Calculated properties

Ca2Pd3 [P4/mbm], (101) facet, 10.7-Å-thick slab; PBEsol; surface formation energy 0.98 J/m^2
Hf2ZnC [R-3m], (11-20) facet, 9.7-Å-thick slab; SG4 (remark: doubtful: it includes the strain energy of another functional's geometry); surface formation energy 2.54 J/m^2
Y3RhPd2InSn2 [Amm2], (010) facet, 19.9-Å-thick slab; PBEsol; surface formation energy 1.43 J/m^2
CrNi5 [P4/mmm], (110) surface, 3.5 Å film; MEAM (force field); surface formation energy 1.94 J/m^2